Simulation summary

Calculations on interstitial N in alpha-AlF3 in R-3c, rhombohedral with hybrid DFT (HSE06) (remark: a lower state may be missing; the guest may have taken a host atom's site; the carriers may be the host's own; a charge may not be stable; the host's gap may be too narrow; this method missed its lab check) yield a (+/3+) charge transition level above the VBM of 2.08 eV and a (+/3+) charge transition level below the CBM of 8.45 eV.

With r2SCAN+rVV10, we obtain for O_S substitutional impurity in free-standing monolayer SnS with a puckered honeycomb lattice (remark: an unsure charge correction; such values missed their lab check) a (0/2+) charge transition level above the VBM of -0.28 eV, a (0/2+) charge transition level below the CBM of 2.15 eV and an ε(+2/0) vs. vacuum of -5.23 eV.

Calculations on Si at the Al position adjacent to B at the Al position in 2H-AlN (in its lowest form at each charge) with DFT (r2SCAN) (remark: not checked against measurements) yield a (-/0) charge transition level above the VBM of 4.62 eV, a dε(0/-1)/dP, referenced to the VBM of 17 meV/GPa and a pressure coefficient of the (0/-1) transition level relative to the conduction band, as depth below the CBM of 25 meV/GPa.

Calculations on Hf at the Al position in Al7BN8 in Cm, monoclinic (an ordered alloy, on the 4b site with 4 N neighbours at a mean 1.90 Å) with hybrid DFT (HSE06) (remark: spin-orbit coupling matters here, and is left out; less sure for a partly filled d or f shell; a charge may not be stable; the carriers may be the host's own; the host's gap may be too narrow; this method missed its lab check) yield a (3-/-) charge transition level above the VBM of 5.00 eV and a (3-/-) charge transition level below the CBM of 0.06 eV.

With DFT (r2SCAN), we obtain for Al on Si's site next to interstitial Fe in diamond cubic Si in Fd-3m (in its lowest form at each charge) (remark: one charge would lose its carrier to a band) a (0/+) charge transition level above the VBM of -0.01 eV, a dε(+1/0)/dP, referenced to the VBM of -10 meV/GPa and a pressure coefficient of the (+1/0) transition level relative to the conduction band, as depth below the CBM of -8 meV/GPa.

With DD-RSH-CAM, we obtain for Y at the C position in 4H-SiC in P63mc, hexagonal (on the 2a site with 4 Si neighbours at a mean 1.89 Å) (remark: a charge may not be stable; an unsure finite-size correction; this method missed its lab check) a (4+/5+) charge transition level above the VBM of 0.14 eV and a (4+/5+) charge transition level below the CBM of 3.20 eV.

With G0W0 from r2SCAN + r2SCAN relaxation energies, we obtain for substitutional Mg in diamond (C) (remark: an unsure finite-size correction; the host's gap may be too narrow; not converged with the cell's size; not checked against measurements) a (2-/-) charge transition level above the VBM of 3.29 eV.

Calculations on interstitial Cl in MgAl2O4 spinel with hybrid DFT (HSE06) (remark: a lower state may be missing; not converged with the cell's size; the carriers may be the host's own; a charge may not be stable; the host's gap may be too narrow; this method missed its lab check) yield a (+/3+) charge transition level above the VBM of 0.46 eV and a (+/3+) charge transition level below the CBM of 6.72 eV.